Q: What does r²SCAN give for Ia-3 In2O3 with 9.5×10²⁰ Mn atoms/cm³ occupying 3.12% of the In positions (dopants: neutral and periodic, site neighbors: 6 O, lattice: undoped r2SCAN, site symmetry: 2, SOC: off) (remark: not checked against measurements; another form is close in energy, and other methods may prefer it)?
A: The percentage contribution of manganese to the conduction band minimum (CBM) is 1.0 % and the E_c(minority spin) − E_c(majority spin) is 0.005 eV.